First-principles data

[HSE06 on r2SCAN geometries] amorphous In-Ga mixed oxide with a molar In-to-Ga ratio of 1:5, Ga atom (with a share of the trapped electrons; neighbours O at 1.94, 1.99 and 2.13 Å; nearest metal Ga at 2.92 Å; 1.89 Å from the defect) at an O vacancy (charge 0; the missing O was bonded to 3 Ga; nearest metals Ga at 1.9 Å, Ga at 2.2 Å, Ga at 2.4 Å, Ga at 2.6 Å and Ga at 3.9 Å) (remark: such values missed their lab check; a learned potential made the glass; the sign means little, as η is near 1): ⁷¹Ga quadrupolar coupling constant C_Q = -27.5 MHz, asymmetry parameter of the nuclear quadrupole interaction = 0.96